Simulation summary

- amorphous oxide of Ga and Zn in the atomic ratio 2:1, O atom (bonded to 3 Ga; 2.74 Å from the defect) at an O vacancy (charge 0; the missing O was bonded to 2 Ga and 1 Zn; nearest metals Ga at 1.5 Å, Ga at 1.7 Å, Zn at 2.2 Å, Ga at 3.2 Å and Ga at 3.3 Å): r2SCAN (remark: such values missed their lab check; a learned potential made the glass) quadrupole coupling C_Q of ¹⁷O 5.50 MHz, field-gradient asymmetry η 0.15
- ordered Hf₀.₅Zr₀.₅O₂ (#2), Pb_Hf center, an ordered alloy: r2SCAN Bader charge of the Pb atom (defect charge 0) 2.23 e, Bader charge of the Pb atom (defect charge -2) 1.43 e
- Ag in place of one Si atom 1.9 Å below the Si-terminated PtSi(011) surface, axes b < a < c: RPBE on rescaled rev-vdW-DF2 geometries (remark: the same calculation in rev-vdW-DF2 missed its lab check on pure metals) substitution energy (Ag taken from solid Ag, Si returned to solid Si) 1.62 eV, segregation energy (from the like site 5.1 Å deep, negative if this site is favored) 0.41 eV
- Si₂Cl₆ on defective single-layer MoS₂ (unsupported), with 1 in 16 S sites of the top S layer vacant, coverage 0.72 per nm², intact: r²SCAN+rVV10 shortest nonbonded distance from adsorbate Cl to surface S 3.49 Å, largest change in Si-Si bond length on adsorption 0.015 Å, largest change in Si-Cl bond length on adsorption 0.004 Å